DFT results

PBEsol predicts that RbBeCl3 in Cmc2_1, orthorhombic (+2.4% [001] uniaxial strain) has a minimum optical phonon frequency ω_min at the Γ point (imaginary modes negative) of 34.81 cm^-1, an average high-frequency dielectric constant of 2.549 and a mean long-wavelength refractive index of 1.597.
r2SCAN predicts that TaRh in P4/mmm (on the lattice of TaPt) has a computed energy band gap of 0.00 eV. When unstrained TaRh (phase not stated) is measured, the band gap is 0 eV (a metal, no gap).